Within scalar-relativistic PBE0, the copper–platinum neutral-atom pair in isolation (most stable electronic state found, E = 0 for the dissociated atoms) (remark: not checked against measurements; lacks spin-orbit coupling, which matters here) is found to have a V(r = 1 Å) of 162.9 eV, a V(r = 1.1 Å) of 100.8 eV, a V(r = 1.2 Å) of 62.65 eV, a V(r = 1.3 Å) of 38.82 eV, a V(r = 1.4 Å) of 23.58 eV and a V(r = 1.5 Å) of 13.75 eV.
an isolated pair of neutral C and Co atoms (lowest electronic state found, relative to the separate atoms) was studied in scalar-relativistic Hartree-Fock (remark: not checked against measurements), where its V(r = 1.4 Å) equals 2.988 eV.